First-principles data

a-SiO2 with 4.1 F atoms/nm², etch step (*O)2SiF2 + COF2(g) → (*O)SiF3 + *OCOF (COF2 breaking the Si-O back bond; once the site has reacted with 1 HF), site: Si, initial bonds: F 1.56 Å, F 1.57 Å, O 1.60 Å, O 1.60 Å, bond broken: 1.60 Å, cell area: 1.45 nm² by r²SCAN+rVV10 (remark: one patch of a glass that a learned potential made; one site of one small amorphous model; the surface is metastable, as it has a lower form) → Si-F distance at the transition state (a bond that the reaction forms) 1.81 Å, O-C distance at the transition state (a bond that the reaction forms) 1.75 Å, fluorine–carbon separation in the transition state for the bond that breaks 1.71 Å, silicon–oxygen separation in the transition state for the bond that breaks 1.74 Å, lower limit for the imaginary reaction-coordinate frequency of the activated complex 297 cm-1